Calculated properties

Sr3TaNbO8 [R3m, No. 160]; SevenNet-0 (machine-learned potential) (remark: doubtful: the cell and its end members may not have kept one structure); energy of mixing from Sr3Ta2O8 and Sr3Nb2O8 in the R-3m structure: -0.059 meV/atom